Computed values

Task: estimate the HSE06 on r²SCAN geometries result for an O atom (bonded to 1 In, 1 Ga and 1 Zn; 2.93 Å from the defect) at interstitial H (charge -1; as H on metal; nearest metals Ga at 1.7 Å, Zn at 1.8 Å, Ga at 2.9 Å, Zn at 2.9 Å and Ga at 3.2 Å) in amorphous InGaZnO4 (remark: such values missed their lab check; a learned potential made the glass; usually not the lowest form at this charge).
Answer: ¹⁷O quadrupolar coupling constant C_Q 6.00 MHz